Calculations on pyrite-type PtP2 with DFT (PBEsol) yield a shear modulus (Hill average) of 125.0 GPa, a Young's modulus (Hill average) of 309.5 GPa, an elastic constant C11 of 430.5 GPa, an elastic constant C12 of 79.75 GPa and an elastic constant C44 of 99.43 GPa.